At the DD-PBE0 on HSE06 geometries level, a vacancy of O next to a vacancy of Si in HfSiO4 [I41/amd] (charge -3, spin 1/2, about Cs symmetry, nucleus: Hf with 7 O at 2.12 to 2.27 Å, with the most spin) (remark: hardly checked against measurements for such a metal; the orbital term is left out, and may be large; the isotropic part lacks core polarization) shows an A_iso(¹⁷⁷Hf) of 286 MHz and a ¹⁷⁷Hf anisotropic hyperfine parameter b (A∥ = a + 2b) of 17.5 MHz. According to PBEsol on HSE06 geometries, an interstitial N atom (N_i) in monoclinic HfO2 [P21/c, monoclinic] (charge +2, spin 1/2, about C1 symmetry, nucleus: Hf with 7 O at 2.06 to 2.27 Å and 1 N at 2.40 Å, 2.4 Å from the atom with the most spin) (remark: the isotropic part lacks core polarization) has an A_iso(¹⁷⁷Hf) of -6.74 MHz and a ¹⁷⁷Hf anisotropic hyperfine parameter b (A∥ = a + 2b) of -0.52 MHz. According to hybrid DFT (HSE06), an O interstitial (O_i) in ordered Hf0.5Zr0.5O2 [Pc, monoclinic] (polar orthorhombic phase, Hf and Zr in alternate (001) planes, charge -1, spin 1/2, about C1 symmetry, nucleus: Hf with 8 O at 2.05 to 2.33 Å, 4.32 Å from the atom with the most spin) (remark: this charge is never the stable one; the isotropic part lacks core polarization) has an A_iso(¹⁷⁷Hf) of 9.09 MHz and a ¹⁷⁷Hf anisotropic hyperfine parameter b (A∥ = a + 2b) of 3.81 MHz.